When a Si atom (bonded to 3 H and N, and to 3 Mo of the surface) of intact adsorbed SiH3(NiPr2) on bare Mo(110) (coverage 0.89 per nm²) is calculated with r²SCAN+rVV10 (remark: at best metastable, as a reacted form is lower), the shortest bond length Si-H is 1.49 Å, the longest bond length Si-H is 1.71 Å, the bond length Si-N is 1.85 Å, the shortest bond length Si-Mo (to the surface) is 2.54 Å, the longest bond length Si-Mo (to the surface) is 2.78 Å and the height above the adsorbate-free surface's top heavy atom is 2.0 Å. We ran r²SCAN+rVV10 on a Si atom (in ClH2Si; bonded to 2 H and Cl, and to 3 Cu of the surface) of the adsorbed product of the step SiH2Cl2 → SiH2Cl* + Cl* on adsorbate-free Cu (111) facet (adsorbate coverage of 1.14 per nm²) (remark: the product may have lower forms) and found that its shortest bond length Si-H is 1.48 Å, its longest bond length Si-H is 1.59 Å, its bond length Si-Cl is 2.12 Å, its shortest bond length Si-Cu (to the surface) is 2.28 Å, its longest bond length Si-Cu (to the surface) is 2.73 Å and its height above the adsorbate-free surface's top heavy atom is 2.0 Å. When a Si atom (in SiH2; bonded to 2 H, and to 2 O of the surface) of reacted SiH2I2 (split into SiH2 (on O), I (on Zn) and I (on In)) on non-crystalline InGaZnO<sub>4</sub> carrying 6.9 OH per nm² of surface (adsorbate coverage of 0.86 per nm²) is calculated with r²SCAN+rVV10 (remark: one small patch, and a learned potential made the glass; the surface is metastable, as it has a lower form; other products may be lower), the shortest bond length Si-H is 1.48 Å, the longest bond length Si-H is 1.49 Å, the shortest bond length Si-O (to the surface) is 1.61 Å, the longest bond length Si-O (to the surface) is 1.68 Å and the height above the adsorbate-free surface's top heavy atom is 0.8 Å. When a Si atom (bonded to 2 H and 2 Cl, and to N of the surface) of intact adsorbed SiH2Cl2 on a-Si<sub>3</sub>N<sub>4</sub> with 4.3 NH<sub>2</sub>/nm² and 4.3 NH/nm² (adsorbate coverage of 0.86 per nm²) is calculated with r²SCAN+rVV10 (remark: one small patch, and a learned potential made the glass; the surface is metastable, as it has a lower form), the shortest bond length Si-H is 1.47 Å, the longest bond length Si-H is 1.48 Å, the shortest bond length Si-Cl is 2.09 Å, the longest bond length Si-Cl is 2.22 Å, the bond length Si-N (to the surface) is 2.06 Å and the height above the adsorbate-free surface's top heavy atom is 0.1 Å. We ran r²SCAN+rVV10 on a Si atom (in SiH3; bonded to 3 H, and to Co and Si of the surface) of reacted Si2H6 (split into SiH3 (on Co) and SiH3 (on Co and Si)) on bare CoSi2(111), ending in a Si-Co-Si trilayer (coverage 0.91 per nm²) (remark: other products may be lower) and found that its shortest bond length Si-H is 1.49 Å, its longest bond length Si-H is 1.71 Å, its bond length Si-Co (to the surface) is 2.22 Å, its bond length Si-Si (to the surface) is 2.47 Å and its height above the adsorbate-free surface's top heavy atom is 1.7 Å. When a Si atom (bonded to 3 H, and to 2 Ni of the surface) of intact adsorbed SiH3 on clean NiAl(110) surface (adsorbate coverage of 1.08 per nm²) is calculated with r²SCAN+rVV10, the shortest bond length Si-H is 1.49 Å, the longest bond length Si-H is 1.67 Å, the shortest bond length Si-Ni (to the surface) is 2.27 Å, the longest bond length Si-Ni (to the surface) is 2.36 Å and the height above the adsorbate-free surface's top heavy atom is 1.8 Å. We ran r²SCAN+rVV10 on a Si atom (in SiH3; bonded to 3 H, and to 2 Hf of the surface) of reacted Si2H6 (split into SiH3 (on O) and SiH3 (on Hf)) on bare monoclinic HfO2(-111) (coverage 0.76 per nm²) (remark: other products may be lower) and found that its shortest bond length Si-H is 1.50 Å, its longest bond length Si-H is 1.54 Å, its shortest bond length Si-Hf (to the surface) is 2.86 Å, its longest bond length Si-Hf (to the surface) is 3.14 Å and its height above the adsorbate-free surface's top heavy atom is 1.3 Å. We ran r²SCAN+rVV10 on a Si atom (in H7NSi3; bonded to 3 H and N, and to Ti of the surface) of reacted trisilylamine (split into H8NSi3 (on Si and Ti) and H (on Si and Ti)) on clean C54-TiSi<sub>2</sub>(001) slab (adsorbate coverage of 0.64 per nm²) (remark: the thin slab distorts; the surface is metastable, as it has a lower form; other products may be lower) and found that its shortest bond length Si-H is 1.47 Å, its longest bond length Si-H is 1.54 Å, its bond length Si-N is 1.73 Å, its bond length Si-Ti (to the surface) is 2.82 Å and its height above the adsorbate-free surface's top heavy atom is 2.9 Å.